DFT results

At the LDA level, CN3Zr6 (C2, no. 5) shows a density of states N(E) averaged over approximately EF ± 0.4 eV of 0.410 states/eV per atom.
According to optB88-vdW, a neutral aluminum-on-ruthenium antisite defect (Al_Ru) in Al3MoRu4 (P4/mmm, no. 123) (cell size N_atoms = 32) (remark: doubtful: the average over energy may be far from the value at the Fermi level itself, and can even change the other way) has a density of states N(E) averaged over approximately EF ± 0.4 eV of 0.360 states/eV per atom.
At the HSE12s level, Sb substituting for Bi in Mg4Ag5Bi (P4/mmm) (1 in 4) (remark: doubtful) shows a density of states N(E) averaged over approximately EF ± 0.4 eV of 0.228 states/eV per atom.
According to GGA-PBEsol, a neutral Zr vacancy in ZrTi3C3N (R3m) (32-atom cell) has a density of states N(E) averaged over approximately EF ± 0.4 eV of 0.223 states/eV per atom.
According to r2SCAN+D3(BJ), AlInMg (I4mm, no. 107) has a density of states N(E) averaged over approximately EF ± 0.4 eV of 0.423 states/eV per atom.
At the r2SCAN+rVV10 level, Cu2SnTe3 (Cm) shows a density of states N(E) averaged over approximately EF ± 0.4 eV of 0.161 states/eV per atom.
At the r²SCAN level, cobalt incorporated on the copper sublattice (Co_Cu) in Cu2O3Sr (Cmmm, no. 65) (25% Co-doped) (remark: doubtful: the cells may be in different spin or electronic states, so their differences needn't come from the stated change) shows a density of states N(E) averaged over approximately EF ± 0.4 eV of 0.102 states/eV per atom, a spin polarization ratio near the Fermi energy of 39.71 %, a net spin magnetisation per cell of 2 μB and a maximum spin magnetic moment on a single atom of 2.310 μB.
According to BEEF-vdW, germanium incorporated on the arsenic sublattice (Ge_As) in AsLa2Se (Pmmn, no. 59) (1-in-8 replacement) has a density of states N(E) averaged over approximately EF ± 0.4 eV of 0.465 states/eV per atom.
At the GGA-PBEsol level, a palladium substitutional (Pd_Ti) in α-titanium (1-in-36 replacement) shows a density of states N(E) averaged over approximately EF ± 0.4 eV of 1.297 states/eV per atom.
According to GGA-PBEsol, Ti substituting for Nb in NbW3Mo2C3 (P3m1) (1 in 4) has a density of states N(E) averaged over approximately EF ± 0.4 eV of 0.426 states/eV per atom.
At the GGA-PBEsol level, yttrium incorporated on the zirconium sublattice (Y_Zr) in CuNiSi2Zr (I-4m2, no. 119) (1-in-5 replacement) shows a density of states N(E) averaged over approximately EF ± 0.4 eV of 0.326 states/eV per atom.
At the v2-sregTM level, GaNiY (Pnma, no. 62) shows a density of states N(E) averaged over approximately EF ± 0.4 eV of 0.694 states/eV per atom.
At the HSE level, Co2CuRu2 (Cm, no. 8) shows a density of states N(E) averaged over approximately EF ± 0.4 eV of 0.457 states/eV per atom, a spin polarization ratio near the Fermi energy of -17.65 % and a maximum spin magnetic moment on a single atom of 2.190 μB.
According to GGA-PBEsol, platinum incorporated on the titanium sublattice (Pt_Ti) (6-fold site) in epsilon-titanium monoxide (1-in-18 replacement) has a density of states N(E) averaged over approximately EF ± 0.4 eV of 0.244 states/eV per atom.
According to rMS-RPBEl, Ru substituting for Si in FeSi2 (P4/mmm) (1 in 16) has a density of states N(E) averaged over approximately EF ± 0.4 eV of 0.358 states/eV per atom.
At the r²SCAN level, Al2CoMnRh2Ti2 (P-4m2, no. 115) (remark: doubtful: the average over energy may be far from the value at the Fermi level itself, and can even change the other way) shows a density of states N(E) averaged over approximately EF ± 0.4 eV of 0.413 states/eV per atom.
According to r²SCAN, NbOZr3 (Pm-3m, no. 221) has a density of states N(E) averaged over approximately EF ± 0.4 eV of 0.774 states/eV per atom.
At the optB88-vdW level, NbW7 (P4/mmm) shows a density of states N(E) averaged over approximately EF ± 0.4 eV of 0.427 states/eV per atom.
At the HISS level, Nb2V2C3 (R3m) shows a density of states N(E) averaged over approximately EF ± 0.4 eV of 0.328 states/eV per atom.
At the HSE level, the neutral silver vacancy (V_Ag) in Ag2CoSc6 (Amm2, no. 38) (cell size N_atoms = 27) shows a density of states N(E) averaged over approximately EF ± 0.4 eV of 0.998 states/eV per atom.
According to r²SCAN, Ga6Nd (P4/nbm, no. 125) has a density of states N(E) averaged over approximately EF ± 0.4 eV of 1.232 states/eV per atom, a spin polarization ratio near the Fermi energy of 79.94 % and a maximum spin magnetic moment on a single atom of 3.021 μB.
According to LAK, Pd3Tl2S2 (R-3m) has a density of states N(E) averaged over approximately EF ± 0.4 eV of 0.513 states/eV per atom.
At the optB88-vdW level, nickel incorporated on the silicon sublattice (Ni_Si) in Ru2Si (Pnma, no. 62) (1-in-8 replacement) shows a density of states N(E) averaged over approximately EF ± 0.4 eV of 0.899 states/eV per atom.
At the HSE level, C14 Laves phase ScTc2 shows a density of states N(E) averaged over approximately EF ± 0.4 eV of 0.677 states/eV per atom.
At the HSEsol level, Ag2Pd2Zn (I4/mmm, no. 139) shows a density of states N(E) averaged over approximately EF ± 0.4 eV of 0.202 states/eV per atom.
At the GGA-PBEsol level, phosphorus incorporated on the boron sublattice (P_B) in B3Pd7 (P63mc, no. 186) (1-in-12 replacement) shows a density of states N(E) averaged over approximately EF ± 0.4 eV of 0.344 states/eV per atom.
At the r²SCAN level, palladium incorporated on the rhodium sublattice (Pd_Rh) (site 1 of 2) in Al2Rh (P-62m, no. 189) (11.1% Pd-doped) shows a density of states N(E) averaged over approximately EF ± 0.4 eV of 0.268 states/eV per atom.
According to HISS, HfSb4Ta3 (R3, no. 146) has a density of states N(E) averaged over approximately EF ± 0.4 eV of 0.436 states/eV per atom and a formation energy referenced to the P213 phases of HfSb and TaSb of -1.262 meV/atom.
At the r2SCAN+SOC level, Bi substituting for Ge in Mg4Ir2GeSi (P-6m2) (1 in 4) shows a density of states N(E) averaged over approximately EF ± 0.4 eV of 0.257 states/eV per atom.
At the GGA-PBEsol level, zirconium incorporated on the titanium sublattice (Zr_Ti) in CuNiTiW (P4mm, no. 99) (25% Zr-doped) (remark: doubtful: the average over energy may be far from the value at the Fermi level itself, and can even change the other way) shows a density of states N(E) averaged over approximately EF ± 0.4 eV of 0.886 states/eV per atom.
According to GGA-PBEsol, AlAs2Ga2N (Cm, no. 8) has a density of states N(E) averaged over approximately EF ± 0.4 eV of 0.047 states/eV per atom.
According to GGA-PBEsol, iodine incorporated on the selenium sublattice (I_Se) (site 1 of 2) in Ge3Se4TeY8 (R-3m, no. 166) (1-in-8 replacement) has a density of states N(E) averaged over approximately EF ± 0.4 eV of 0.293 states/eV per atom.